According to DFT (PBEsol), the band of the Si-H stretch of SiH bonded to three Si (2 modes per cell) at the reacting site before the step O-H* + MoO2Cl2 → O-MoO2Cl* + HCl on (2×1)-reconstructed Si(100) surface with each dimer capped by one OH and one H and all OH on the same side of the row (A_cell = 1.2 nm²) has an ω_harm (intensity-weighted mean) of 2091 cm⁻¹.